Computed values

compound, symmetry, case, method, root-mean-square displacement of Rb along one axis at 298 K by r2SCAN with dispersion forces [Å]
P2PtRb2, "Cmcm, no. 63", element: Rb, "r²SCAN+rVV10, harmonic", 0.155
AgCs2Rb3Sb2, "R-3m, no. 166", element: Rb, "r²SCAN+rVV10, harmonic", 0.221
CsP2PdRb, "Cmcm, no. 63", element: Rb, "r²SCAN+rVV10, harmonic", 0.165
AgRbSe4, "P212121, no. 19", -, "r²SCAN+rVV10, harmonic", 0.170